We ran HSE06 ΔSCF on r²SCAN+rVV10 geometries on a surface Ti atom (bonded to 5 O and H; 0.9 Å below the adsorbate-free surface's top heavy atom) beside intact adsorbed trisilylamine on clean (101) face of TiO2 in the anatase structure (coverage = 0.86/nm2) (remark: its lab check passed, but had no case like this; its calibration, in a metal, may not carry over; at best metastable, as a reacted form is lower; less sure, as electrons probably drifted into a level that the hole pulls down; less sure for a transition metal in a compound) and found that its Ti 2p3/2 core-level binding energy (CLBE, from the surface's pre-adsorption vacuum level, aligned to one measured peak) is 463.49 eV.